First-principles data

AuCu₄Ga₂ in Immm by r²SCAN → L* value 86, CIELAB a* (+ red, − green) 1, CIELAB b* 2, chroma in the CIE L*a*b* colour space 2
P₄Sn₃ in C2/m by r²SCAN → L* value 77, CIELAB a* (+ red, − green) -1, CIELAB b* 1, chroma in the CIE L*a*b* colour space 1
Er₇Ni₂Te₂ in Imm2 by r²SCAN → L* value 71, CIELAB a* (+ red, − green) 3, CIELAB b* 1, chroma in the CIE L*a*b* colour space 3
IrRhSr₂Zn₆ in R3̄m by r²SCAN → L* value 68, CIELAB a* (+ red, − green) 2, CIELAB b* -2, chroma in the CIE L*a*b* colour space 3
Sr2LaY in P4mm by r²SCAN → L* value 82, CIELAB a* (+ red, − green) -1, CIELAB b* 1, chroma in the CIE L*a*b* colour space 1
LaNi₂Sn₂ in P4/nmm by r²SCAN → L* value 72, CIELAB a* (+ red, − green) 3, CIELAB b* 5, chroma in the CIE L*a*b* colour space 6
BaMg₄Sc in F4̄3m by r²SCAN → L* value 77, CIELAB a* (+ red, − green) -6, CIELAB b* -8, chroma in the CIE L*a*b* colour space 10
CRhV₂ in R3m by r²SCAN → L* value 84, CIELAB a* (+ red, − green) 0.00, CIELAB b* 2, chroma in the CIE L*a*b* colour space 2
Ge₂Mg₂NiPd in Ibam by r²SCAN → L* value 75, CIELAB a* (+ red, − green) -3, CIELAB b* 15, chroma in the CIE L*a*b* colour space 15
AlPt₂Rh in Fmmm by r²SCAN → L* value 82, CIELAB a* (+ red, − green) 0.00, CIELAB b* -2, chroma in the CIE L*a*b* colour space 2
Ca2Au2In3 in C2/m by r²SCAN → L* value 84, CIELAB a* (+ red, − green) 1, CIELAB b* 2, chroma in the CIE L*a*b* colour space 3
BaBi₅ in Immm by r²SCAN+rVV10 → L* value 86, CIELAB a* (+ red, − green) -1, CIELAB b* 3, chroma in the CIE L*a*b* colour space 3
AlHfPt₅ in P4/mmm by r²SCAN → L* value 81, CIELAB a* (+ red, − green) 1, CIELAB b* -4, chroma in the CIE L*a*b* colour space 4
Mg2B in R-3m by r²SCAN → L* value 93, CIELAB a* (+ red, − green) -1, CIELAB b* 0.00, chroma in the CIE L*a*b* colour space 1
La5Ni2Au5 in C2/m by r²SCAN → L* value 80, CIELAB a* (+ red, − green) 1, CIELAB b* 2, chroma in the CIE L*a*b* colour space 3
In₃LaMg₂ in P6₃/mmc by r²SCAN → L* value 86, CIELAB a* (+ red, − green) 1, CIELAB b* 4, chroma in the CIE L*a*b* colour space 4